{"formula": "cubic CuMgRhZr", "sg": "F-43m", "case": "Sc on the Zr site, 1 in every 8 substituted", "xc": "DFT (r2SCAN)", "DOS near EF (about ±0.4 eV) [states/eV per atom]": 0.647}
{"formula": "cubic Pt5Pu", "sg": "F-43m", "case": "Au on the Pt site (6-fold site), 1 in every 20 substituted", "xc": "DFT (r2SCAN)", "remark": "not the ground state", "DOS near EF (about ±0.4 eV) [states/eV per atom]": 0.993, "degree of spin polarisation around EF [%]": 32.37, "largest on-site spin moment [μ_B]": 4.574}
{"formula": "B20 NiSi", "sg": "P213", "case": "V substituting for Ni, 1 in 16", "xc": "hybrid DFT (HSE06)", "DOS near EF (about ±0.4 eV) [states/eV per atom]": 0.202}
{"formula": "orthorhombic AuCuMg3Y2", "sg": "Amm2", "xc": "DFT (LDA)", "DOS near EF (about ±0.4 eV) [states/eV per atom]": 0.624, "excess enthalpy over a mechanical mixture of Cmmm Mg3Y2Cu2 and Cmmm Mg3Y2Au2 [meV atom⁻¹]": -2.383}
{"formula": "orthorhombic BiNiTe", "sg": "Pmn21", "case": "Cu on the Ni site, 1 in every 8 substituted", "xc": "HSE12s", "DOS near EF (about ±0.4 eV) [states/eV per atom]": 0.388}
{"formula": "triclinic CaGa11Pd", "sg": "P-1", "xc": "r2SCAN+SOC", "DOS near EF (about ±0.4 eV) [states/eV per atom]": 0.334}
{"formula": "cubic Al2Ni6Y3", "sg": "Im-3m", "case": "La on the Y site, 1 in every 12 substituted", "xc": "hybrid DFT (HSE06)", "DOS near EF (about ±0.4 eV) [states/eV per atom]": 0.431}
{"formula": "cubic AlPtV6", "sg": "Pm-3", "xc": "DFT-PBEsol", "DOS near EF (about ±0.4 eV) [states/eV per atom]": 1.206}
{"formula": "MgHfBi", "sg": "I4/mmm", "case": "Ti substituting for Hf, 1 in 10", "xc": "mBEEF", "DOS near EF (about ±0.4 eV) [states/eV per atom]": 0.445}
{"formula": "BaOsO3", "sg": "Pm-3m", "case": "Sb substituting for Os, 1 in 7", "xc": "vdW-DF", "DOS near EF (about ±0.4 eV) [states/eV per atom]": 0.581, "degree of spin polarisation around EF [%]": 1.99, "total spin moment ms of the cell [μ_B]": 4.65, "largest on-site spin moment [μ_B]": 0.502}
{"formula": "monoclinic Al2In4N3P3", "sg": "Cm", "case": "neutral In vacancy (next to 3 N and 1 P), simulation box of 36 atoms", "xc": "r2SCAN+SOC", "DOS near EF (about ±0.4 eV) [states/eV per atom]": 0.246}
{"formula": "tetragonal GaNbPt6", "sg": "P4/mmm", "case": "neutral Pt vacancy (next to 4 Ga and 8 Pt), simulation box of 32 atoms", "xc": "hybrid DFT (HSE06)", "DOS near EF (about ±0.4 eV) [states/eV per atom]": 0.255}